Computed values

Crystal & Case & Theory & Remark & Result \\
\hline
SiO$_{2}$ (amorphous, OH surface density 4.1/nm²) & etch step (*O)3SiF + ClF3(g) → (*O)2SiF2 + *OClF2 (ClF3 breaking the Si-O back bond), Si site with initial bond lengths Si-F 1.59 Å and Si-O 1.60, 1.61, 1.63 Å, breaking the 1.63 Å bond, 1.45 nm² cell & transition-state theory on r2SCAN+rVV10 & this method missed its lab check on barriers; a lower path may exist; one patch of a glass that a learned potential made; one site of one small amorphous model; the reference surface relaxed to a lower form; the surface is metastable, as it has a lower form & log10(r/s⁻¹) for barrier crossing per vacant site from the gas at 1 Torr and 250 °C -0.6; log10(r/s⁻¹) for barrier crossing per vacant site from the gas at 1 Torr and 600 °C 0.1; log10 of the forward rate constant (s⁻¹) at 25 °C, starting from the adsorbed reactant -1.7; log10 of the forward rate constant (s⁻¹) at 250 °C, starting from the adsorbed reactant 4.2; log10 of the forward rate constant (s⁻¹) at 600 °C, starting from the adsorbed reactant 7.4 \\
Cl-covered Si(001)-2×1 with rebonded SB steps & reaction Ge2H6(g) + Cl* → GeH3* + GeH3Cl(g) (exchange with a surface group; the two bonds swap partners) at a surface Si atom that is rebonded to a step, 4.73 nm² surface cell & transition-state theory on RPBE//r2SCAN+rVV10 & not checked against measurements & log10(rate/s⁻¹) per free site from the gas at 1 Torr, 400 °C -21.1; log10(rate/s⁻¹) per free site from the gas at 1 Torr, 600 °C -15.8; log10(rate/s⁻¹) per free site from the gas at 1 Torr, 800 °C -12.5; log10(rate/s⁻¹) per free site from the gas at 1 Torr, 1000 °C -10.2 \\
otherwise H-covered Si(001) with a (2×1) reconstruction & reaction AsH3(g) → AsH2* + H* (dissociative adsorption; AsH2 goes to the Si atom and H to the Ge atom) at the two atoms of one dimer (bare Si and bare Ge), 2.36 nm² surface cell & transition-state theory on RPBE//r2SCAN+rVV10 & r2SCAN+rVV10 missed its lab check on barriers & log10(rate/s⁻¹) per free site from the gas at 1 Torr, 400 °C 0.3; log10(rate/s⁻¹) per free site from the gas at 1 Torr, 600 °C 0.8; log10(rate/s⁻¹) per free site from the gas at 1 Torr, 800 °C 1.2; log10(rate/s⁻¹) per free site from the gas at 1 Torr, 1000 °C 1.5; base-10 logarithm of the rate constant (s⁻¹) at 400 °C, with the adsorbed state as the initial state 8.7; base-10 logarithm of the rate constant (s⁻¹) at 600 °C, with the adsorbed state as the initial state 9.6 \\
H/Ge(001)-(2×1) & reaction BCl3(g) + H* → BCl2* + HCl(g) (exchange with a surface group; the two bonds swap partners) at a surface Ge atom, 2.56 nm² surface cell & transition-state theory on RPBE//r2SCAN+rVV10 & not checked against measurements & log10(rate/s⁻¹) per free site from the gas at 1 Torr, 300 °C -13.5; log10(rate/s⁻¹) per free site from the gas at 1 Torr, 400 °C -11.2; log10(rate/s⁻¹) per free site from the gas at 1 Torr, 500 °C -9.4 \\